PET-MAD-S 1.6+D3(BJ) (machine-learned potential) gives ordered InP0.4Sb0.6 (R3m) (biaxially strained by -2.25% in the (11-20) plane) an energy relative to the unstrained cell of 9.391 meV/atom and a mean in-plane stress, positive in tension of -2.217 GPa.